Calculations on a (100)-oriented slab of TaAsP (slab thickness of about 12 Å, surface indexed in the ordered cell) with r2SCAN yield an E_vac − E_F of 4.72 eV.
With PBEsol+D3(BJ), we obtain for Mg3ZnF8 in Immm (remark: doubtful: it includes the strain energy of another functional's geometry) a mixing energy relative to MgF2 and ZnF2 in the P42/mnm structure of 1.598 meV atom⁻¹.
With rev-vdW-DF2, we obtain for VSeTe in P-3m1 a total magnetic moment per atom of 0.29 μ_B/atom.
With LDA, we obtain for S replacing N (S_N) in Ga2NP in P-4m2 (substituted fraction x = 1/8) a lattice parameter a of 3.551 angstrom, a unit cell dimension c of 4.935 angstrom, a ⟨d⟩ from the doped site to its 4 NNs of 2.421 angstrom and a relative change in volume per atom of 3.742 %.